A neutral Ca self-interstitial in trigonal Ca1 Cu1 Mg1 (P31m) (27-site supercell) was studied in r2SCAN, where its density of electronic states g(E) within roughly 0.4 eV on either side of the Fermi level equals 0.562 states/eV per atom.
Neutral In on the Sr site in tetragonal In1 Sr2 (I4/mmm) (27-site supercell) was studied in PBEsol, where its density of electronic states g(E) within roughly 0.4 eV on either side of the Fermi level equals 0.767 states/eV per atom.
Within PBEsol, Si at the C position (site 1 of 2) in rhombohedral C4 N1 O3 Ti8 (R-3m) (doped with 6.25% silicon) is found to have a density of electronic states g(E) within roughly 0.4 eV on either side of the Fermi level of 0.382 states/eV per atom.
Within vdW-DF-C09, tetragonal Au1 In5 La1 (P4/mmm) is found to have a density of electronic states g(E) within roughly 0.4 eV on either side of the Fermi level of 0.452 states/eV per atom.
Within PBEsol, neutral C in an interstitial position in tetragonal Ca3 Hf1 Pd4 (P4/mmm) (32-site supercell) is found to have a density of electronic states g(E) within roughly 0.4 eV on either side of the Fermi level of 0.481 states/eV per atom.
Within BEEF-vdW, neutral Rh on the Mg site (next to 1 Ir, 4 Mg, 3 Rh and 3 Sn) in hexagonal Ir1 Mg4 Rh1 Sn2 (P-6m2) (32-site supercell) is found to have a density of electronic states g(E) within roughly 0.4 eV on either side of the Fermi level of 0.429 states/eV per atom.
Within PBEsol, tetragonal ordered MoRh6Sn0.5Ge0.5 (I4/mmm) is found to have a density of electronic states g(E) within roughly 0.4 eV on either side of the Fermi level of 0.715 states/eV per atom and a mixing energy relative to MoRh6Sn and MoRh6Ge in the P4/mmm structure of 6.669 meV per atom.
Within r2SCAN, Y at the Sc position (site 1 of 3) in rhombohedral Mn1 S6 Sc3 (R3) (site fraction 1/9) is found to have a density of electronic states g(E) within roughly 0.4 eV on either side of the Fermi level of 0.254 states/eV per atom, a spin polarisation near the Fermi level of 98.55 %, a net spin magnetisation per cell of 12 μ_B and a maximum site-projected spin moment of 4.048 μ_B.
Within r2SCAN, Sb substituting for Po in TiPo (P63/mmc) (1 in 18) (remark: doubtful: the cells may differ in a second way, such as a distortion that only some of them made, so their differences needn't come from the stated change) is found to have a density of electronic states g(E) within roughly 0.4 eV on either side of the Fermi level of 1.021 states/eV per atom.
Within r2SCAN, a neutral Sb monovacancy in hexagonal Ga3 Sb3 Sc10 (P-62m) (32-site supercell) is found to have a density of electronic states g(E) within roughly 0.4 eV on either side of the Fermi level of 0.766 states/eV per atom.
P at the N position (site 1 of 4) in tetragonal C1 Hf1 N1 Nb1 (P4mm) (doped with 25% phosphorus) was studied in vdW-DF3-opt2, where its density of electronic states g(E) within roughly 0.4 eV on either side of the Fermi level equals 0.346 states/eV per atom.
Hf at the Zr position in tetragonal Ca1 Mn4 Si4 Zr1 (P4/mmm) (site fraction 1/4) was studied in PBEsol, where its density of electronic states g(E) within roughly 0.4 eV on either side of the Fermi level equals 0.600 states/eV per atom, its spin polarisation near the Fermi level equals 3.99 %, its net spin magnetisation per cell equals 29.64 μ_B and its maximum site-projected spin moment equals 1.875 μ_B.
A15 Nb3Al (Pm-3n) was studied in BLYP, where its density of electronic states g(E) within roughly 0.4 eV on either side of the Fermi level equals 1.282 states/eV per atom.
Within r2SCAN+SOC, neutral Pd on the Au site (next to 4 Au and 8 Pd) in orthorhombic Au4 Pd3 (Immm) (35-site supercell) is found to have a density of electronic states g(E) within roughly 0.4 eV on either side of the Fermi level of 0.737 states/eV per atom.
Cd at the Zn position in tetragonal Hf1 Y1 Zn2 (P4/mmm) (site fraction 1/16) was studied in r2SCAN, where its density of electronic states g(E) within roughly 0.4 eV on either side of the Fermi level equals 0.624 states/eV per atom.
Within MS1, a neutral O monovacancy (next to 1 Sn) in cubic Ba4 O12 Sn3 Sr1 (Im-3m) (40-site supercell) is found to have a density of electronic states g(E) within roughly 0.4 eV on either side of the Fermi level of 0.673 states/eV per atom.
Within PBEsol, cubic Ni1 Rh1 Zn2 (Fm-3m) is found to have a density of electronic states g(E) within roughly 0.4 eV on either side of the Fermi level of 0.403 states/eV per atom.
P at the Si position in monoclinic As2 La4 Se1 Si1 (P2/m) (site fraction 1/4) was studied in HSE06 (remark: doubtful: the average over energy may be far from the value at the Fermi level itself, and can even change the other way), where its density of electronic states g(E) within roughly 0.4 eV on either side of the Fermi level equals 0.159 states/eV per atom.
Sc at the Ta position in tetragonal Co2 Cu1 Ta1 (P4/mmm) (site fraction 1/8) was studied in vdW-DF3-opt1 (remark: doubtful: the average over energy may be far from the value at the Fermi level itself, and can even change the other way), where its density of electronic states g(E) within roughly 0.4 eV on either side of the Fermi level equals 0.593 states/eV per atom.
Within r2SCAN+rVV10, monoclinic Co1 Si1 (P21/c) is found to have a density of electronic states g(E) within roughly 0.4 eV on either side of the Fermi level of 0.207 states/eV per atom.
Neutral Y on the Cu site in tetragonal Cu4 Y1 Zn2 (I4/mmm) (28-site supercell) was studied in r2SCAN, where its density of electronic states g(E) within roughly 0.4 eV on either side of the Fermi level equals 0.377 states/eV per atom.
Within PBEsol, W substituting for V in VPt4 (C2/m) (1 in 6) is found to have a density of electronic states g(E) within roughly 0.4 eV on either side of the Fermi level of 1.080 states/eV per atom.
Within r2SCAN, In at the Ag position (site 1 of 3) in rhombohedral Ag5 Cu2 (R-3m) (site fraction 1/20) (remark: doubtful) is found to have a density of electronic states g(E) within roughly 0.4 eV on either side of the Fermi level of 0.248 states/eV per atom.
Si at the Al position in tetragonal Ag4 Al1 La5 (P4/mmm) (site fraction 1/4) was studied in r2SCAN, where its density of electronic states g(E) within roughly 0.4 eV on either side of the Fermi level equals 0.900 states/eV per atom.